At the LAK on r2SCAN geometries level, an In atom (neighbours O at 2.05, 2.07, 2.10, 2.28 and 2.48 Å; nearest metal Zn at 3.26 Å; 3.89 Å from the defect) at an O vacancy (charge +1; the missing O was bonded to 1 Ga and 3 Zn; nearest metals Zn at 1.8 Å, Zn at 1.9 Å, Zn at 2.6 Å, Ga at 3.0 Å and In at 3.4 Å) in amorphous InGaZnO4 (remark: not checked against measurements; a learned potential made the glass; the isotropic part lacks core polarization; this form is never the stable one in HSE06) shows a ¹¹⁵In Fermi contact hyperfine coupling of 27.4 MHz, a smallest-magnitude principal value of the ¹¹⁵In hyperfine tensor of 25.8 MHz, a ¹¹⁵In hyperfine coupling tensor principal component (intermediate in magnitude) of 27.2 MHz and an A_max(¹¹⁵In) (hyperfine principal value of largest magnitude) of 29.2 MHz. According to r²SCAN, an In atom (neighbours O at 2.11, 2.12, 2.16, 2.16 and 2.21 Å; nearest metal Ga at 3.02 Å; 2.36 Å from the defect) at an O vacancy holding two H (charge +1; as H2; the missing O was bonded to 1 In, 2 Ga and 1 Zn; nearest metals Ga at 2.1 Å, Ga at 2.3 Å, In at 2.4 Å, Zn at 2.8 Å and Ga at 3.4 Å) in amorphous oxide with a metal composition of In:Ga:Zn = 2:3:1 (remark: not checked against measurements; a learned potential made the glass; this method's Ga and In couplings were 30 to 70% too small in two measured radicals; the isotropic part lacks core polarization; this form is never the stable one in HSE06) has a ¹¹⁵In Fermi contact hyperfine coupling of 492 MHz, a smallest-magnitude principal value of the ¹¹⁵In hyperfine tensor of 471 MHz, a ¹¹⁵In hyperfine coupling tensor principal component (intermediate in magnitude) of 472 MHz and an A_max(¹¹⁵In) (hyperfine principal value of largest magnitude) of 534 MHz. At the HSE06 on r2SCAN geometries level, an In atom (neighbours O at 2.03, 2.06, 2.06 and 2.09 Å; nearest metal Ga at 3.25 Å; 2.54 Å from the defect) at interstitial H (charge 0; as H on metal; nearest metals In at 1.9 Å, Ga at 2.3 Å, In at 2.5 Å, Ga at 2.9 Å and In at 3.1 Å) in amorphous In-Ga mixed oxide with a molar In-to-Ga ratio of 1:1 (remark: a learned potential made the glass; the structure isn't a minimum in HSE06; this method's Ga and In couplings were 30 to 70% too small in two measured radicals; the isotropic part lacks core polarization; this form is never the stable one in HSE06) shows a ¹¹⁵In Fermi contact hyperfine coupling of -96.0 MHz, a smallest-magnitude principal value of the ¹¹⁵In hyperfine tensor of -93.0 MHz, a ¹¹⁵In hyperfine coupling tensor principal component (intermediate in magnitude) of -95.0 MHz and an A_max(¹¹⁵In) (hyperfine principal value of largest magnitude) of -101 MHz. According to LAK on r2SCAN geometries, an In atom (neighbours O at 2.08, 2.15, 2.21, 2.21 and 2.26 Å; nearest metal Zn at 3.33 Å; 5.16 Å from the defect) at an O vacancy (charge +1; the missing O was bonded to 2 In, 1 Ga and 1 Zn; nearest metals Ga at 2.0 Å, Zn at 2.5 Å, In at 2.7 Å, In at 3.1 Å and In at 3.6 Å) in amorphous In-Ga-Zn oxide (In:Ga:Zn = 3:2:1) (remark: not checked against measurements; a learned potential made the glass; it may ionize in a larger cell; the isotropic part lacks core polarization; this form is never the stable one in HSE06) has a ¹¹⁵In Fermi contact hyperfine coupling of 293 MHz, a smallest-magnitude principal value of the ¹¹⁵In hyperfine tensor of 288 MHz, a ¹¹⁵In hyperfine coupling tensor principal component (intermediate in magnitude) of 288 MHz and an A_max(¹¹⁵In) (hyperfine principal value of largest magnitude) of 303 MHz.